Calculated properties

formula  functional  remark  highest-frequency Γ mode without LO–TO splitting [cm^-1]
buckhornite (Pb2BiAuTe2S3)  r2SCAN+rVV10  without LO-TO splitting  276